cubic BAs, (111) plane strained biaxially by -2.4% | WC | calculated direct gap Eg,dir: 2.816 eV [measured: unstrained BAs (F-43m): smallest direct gap 4.12 eV (298 K, ellipsometry)]
SnSi7 in P3m1 | GFN1-xTB (tight binding) (remark: doubtful: the gap is so narrow that the bands may be crossed or inverted) | calculated direct gap Eg,dir: 0.392 eV